First-principles data

aluminum nitride (AlN), substitutional Ti on the Al site adjacent to substitutional Si on the Al site, charge +1, spin 1/2, about C1 symmetry, nucleus: Al with 4 N at 1.88 to 1.89 Å, 3.13 Å from the atom with the most spin by HSE => quadrupole coupling eQVzz/h of ²⁷Al -1.78 MHz, field-gradient asymmetry η 0.60, net spin on the atom (in its Voronoi cell) 0.004 electrons, net s spin on the atom (in its PAW sphere) 0.001 electrons, net p spin on the atom (in its PAW sphere) 0.001 electrons
theta-Al2O3, Al vacancy adjacent to substitutional N on the O site, charge -3, spin 1/2, on the Al site with 4 O at a mean 1.77 Å and the O site with 3 Al at a mean 1.83 Å, about Cs symmetry, nucleus: Al with 6 O at 1.80 to 2.08 Å, part of the defect, 6.52 Å from the atom with the most spin by HSE => quadrupole coupling eQVzz/h of ²⁷Al -12.3 MHz, field-gradient asymmetry η 0.51, net spin on the atom (in its Voronoi cell) 0.000 electrons